First-principles data

According to r2SCAN, Ru₂GaGe (P4/mmm) has an interband ε2 (0.5 eV) of 25, an interband ε2 (0.75 eV) of 7.0, an interband ε2 (1 eV) of 3.6, an interband ε2 (1.25 eV) of 2.6, an interband ε2 (1.5 eV) of 3.2 and an interband ε2 (2 eV) of 10.

According to r2SCAN, Nd2CdGe2 (P4/mbm) has a volume of 24.4 Å³/atom.

At the r2SCAN level, Ti₃RhC₂ (P6₃/mmc) shows a plasma frequency of 3.86 eV, a rms Fermi velocity of 4.61 ×10⁵ m/s, a resistivity times mean free path of 16.4 ×10⁻¹⁶ Ω m², a lowest plasma frequency of 2.60 eV, a highest plasma frequency of 4.35 eV and a resistivity times mean free path along best axis of 13.6 ×10⁻¹⁶ Ω m².

At the r2SCAN level, BaLuHO₂ (P3₂21) shows a volume of 15.8 Å³/atom.

According to r2SCAN, Ta₂MnFe₅B₂ (P4/mbm) has a resistivity times mean free path along worst axis of 25.1 ×10⁻¹⁶ Ω m².

According to r2SCAN with spin–orbit coupling, BaAg2SnSeS3 (P1) has a valence spin splitting of 0.00 meV, a conduction spin splitting of 0.00 meV and a conduction spin splitting coefficient α of 0.08 eV Å.

According to r2SCAN, MoAl (P4/nmm) has a nearest neighbours (Mo–Mo) of 2.65 Å and a nearest neighbours (Al–Al) of 2.72 Å.

According to r2SCAN, YSc₂ZrO (P4/mmm) has a permittivity at 633 nm (ε1) of -2.5 and a permittivity at 633 nm (ε2) of 15.

At the r2SCAN level, Ca₂Zn₆Al (P3̄m1) shows a formation energy of -0.26 eV/atom.

According to r2SCAN, Ta₄MoFe (P4/mmm) has a magnetic moment of 0.00 μB/atom.

According to r2SCAN, NbVNi₄ (C2/m) has a mean Bader basin volume (Nb) of 12.8 Å³, a mean Bader basin volume (V) of 9.8 Å³ and a mean Bader basin volume (Ni) of 12.3 Å³.

At the r2SCAN+rVV10 shifted to the HSE06 gap level, RbYS₂ (R3̄m) shows a refractive index at 589 nm (across c) of 2.25 and a refractive index at 589 nm (along c) of 2.16.

At the r2SCAN level, Ru2PtAl3 (P4/mmm) (remark: metallic, and in good metals electrons carry most of the heat) shows an electronic thermal conductivity by Wiedemann Franz at 300 K of 100 W/(m K), a bulk over shear modulus of 2.00, a longitudinal sound speed of 6.08 km/s, a transverse sound speed of 3.33 km/s, a mean sound speed of 3.72 km/s, a Debye temperature of 464 K and a minimum lattice thermal conductivity of 1.2 W/(m K).

At the r2SCAN+rVV10 shifted to the HSE06 gap level, Na2InPuBr6 (R3) shows a computed onset above band gap of 0.17 eV, an onset of direct absorption at 10 per μm of 5.01 eV, a direct absorption at 589 nm of 0.00 per μm and an efficiency of an ideal solar cell 0.5 μm thick by direct absorption of 4.9 %.

At the r2SCAN+rVV10 level, Ca₃InBi₂N (Immm) shows a reflectance (450 nm) of 49 %, a reflectance (550 nm) of 40 %, a reflectance (633 nm) of 35 % and a reflectance (650 nm) of 35 %.

At the HSE06 level, C₁₅H₁₁Cl₂NO₂ (P1̄) shows a computed band gap of 3.17 eV.

According to HSE06, Ba6Te5 (C2/m) has a computed band gap of 0.00 eV.

At the r2SCAN level, AgCd(SO4)2 (C2/m) shows a mean spins with what they induce (Ag) of 1 μB.

At the r2SCAN level, Sc₂Rh₅AlB₂ (P4/mbm) shows an electrons per atom (filled shells, Sc 3d) of 1.7, a band centre from the Fermi level (filled shells, Sc 3d) of -2.82 eV, an electrons per atom (filled shells, Rh 4d) of 8.3, a band centre from the Fermi level (filled shells, Rh 4d) of -3.25 eV, an electrons per atom (filled shells, Al 3p) of 2.2 and a band centre from the Fermi level (filled shells, Al 3p) of -3.51 eV.

At the r2SCAN level, Ca₂RhP (Amm2) shows an absorption of a small sphere in water (400 to 700 nm) of 18 μm²/μm³ and an absorption of a small sphere in water (700 to 1350 nm) of 3.5 μm²/μm³.

At the r2SCAN+rVV10 level, Na₂AuSb₂ (C2/m) shows a volume of 25.8 Å³/atom.

At the r2SCAN level, BaAu₂Zn₉ (I4₁/amd) shows a width of hyperbolic range of 0.00 eV and a mean interband ε2 from 800 to 2500 nm of 52.

According to r2SCAN+rVV10 shifted to the HSE06 gap, CsAuS₃ (C2/c) has an onset of direct absorption at 1 per μm of 3.03 eV, a computed onset above band gap of 0.12 eV, an onset of direct absorption at 10 per μm of 3.35 eV, a direct absorption at 589 nm of 0.00 per μm and an efficiency of an ideal solar cell 0.5 μm thick by direct absorption of 4.1 %.

According to r2SCAN, SnMoO4 (I41md) has a bulk over shear modulus of 2.34, a longitudinal sound speed of 7.42 km/s, a transverse sound speed of 3.87 km/s, a mean sound speed of 4.33 km/s, a Debye temperature of 567 K and a minimum lattice thermal conductivity of 1.6 W/(m K).

According to r2SCAN+U, BaV₈O₁₆ (P1̄) has an electrons per atom (filled shells, Ba 5p) of 5.9, a band centre from the valence band top (filled shells, Ba 5p) of -12.49 eV, an electrons per atom (filled shells, V 3d) of 2.9, a band centre from the valence band top (filled shells, V 3d) of -3.78 eV, an electrons per atom (filled shells, O 2p) of 4.9 and a band centre from the valence band top (filled shells, O 2p) of -4.49 eV.

According to r2SCAN, CaAg6F8 (R-3) has an energy above hull of 63 meV/atom, a cohesive energy of 3.47 eV/atom and a density of 6.38 g/cm³.

At the r2SCAN level, W₂RhPt₂ (C2/m) shows an interband ε2 (3 eV) of 23 and an interband ε2 (5 eV) of 11.

According to r2SCAN+rVV10, Rb₃AsSe₁₆ (Fd3̄) has a formation energy of -0.41 eV/atom.

At the r2SCAN level, Zr₅AuBi₃ (P6₃/mcm) shows a computed band gap with spin-orbit coupling of 0.00 eV.

At the r2SCAN level, Au₈AlSn₂ (C2/m) shows an interband ε2 (0.5 eV) of 120, an interband ε2 (0.75 eV) of 73, an interband ε2 (1 eV) of 47, an interband ε2 (1.25 eV) of 34, an interband ε2 (1.5 eV) of 25 and an interband ε2 (2 eV) of 18.

At the r2SCAN level, Ti₂Fe₅AlB₂ (P4/mbm) shows a formation energy of -0.32 eV/atom.

At the r2SCAN level, AgZnRuF6 (P-31c) shows a magnetic moment of 0.00 μB/atom.